DFT results

r2SCAN predicts that a Zn atom (bonded to 4 O at 1.88 to 2.10 Å) in amorphous InGaZnO4 of low density (5.24 g/cm³) (defect-free, quenched sample 8) (remark: such values missed their lab check; a learned potential made the glass) has a quadrupole coupling C_Q of ⁶⁷Zn of 26.8 MHz and a field-gradient asymmetry η of 0.64. HSE06 on r2SCAN geometries predicts that a Zn atom (bonded to 4 O; 3.76 Å from the defect) at an O vacancy (charge 0; the missing O was bonded to 2 In and 1 Ga; nearest metals In at 1.7 Å, In at 1.8 Å, Ga at 2.4 Å, In at 3.0 Å and Ga at 3.4 Å) in amorphous indium gallium zinc oxide with an atomic ratio of In:Ga:Zn = 3:2:1 (remark: such values missed their lab check; a learned potential made the glass) has a quadrupole coupling C_Q of ⁶⁷Zn of 21.1 MHz.